Simulation summary

compound & space group & theory & result \\
\hline
Al3Ti4Zn & P4/mmm, #123 & DFT-r2SCAN & distance between the nearest titanium and zinc atoms 2.79 Å; shortest Al–Al bond length 2.81 Å; shortest Ti–Ti bond length 2.81 Å \\
Cs3IO5 & Cmcm, #63 & DFT-r2SCAN & distance between the nearest iodine and oxygen atoms 1.83 Å; distance between the nearest cesium and oxygen atoms 2.94 Å \\